Calculated properties

- Ga2Sr (space group P6/mmm, No. 191), ε = +1.6% along [1-100], all other strain components zero: r2SCAN meta-GGA wavenumber of the lowest-lying optical phonon at the Brillouin zone centre (negative if imaginary) 81.54 cm^-1
- Ge (space group P43212, No. 96), ε = +2.4% along [110], all other strain components zero: CHGNet 0.3.0 (machine-learned potential) (remark: doubtful: it relaxed to a cell whose proportions differ from the given one's by over 8%) wavenumber of the lowest-lying optical phonon at the Brillouin zone centre (negative if imaginary) 20.22 cm^-1